DFT results

When Sc<sub>6</sub>AsP<sub>2</sub>Se<sub>3</sub> (space group C2/m) is calculated with DFT (r2SCAN), the bulk modulus is 92 GPa.
When Hf<sub>6</sub>Sn<sub>2</sub>C (space group Fm-3m) is calculated with DFT (r2SCAN), the bulk modulus is 136 GPa.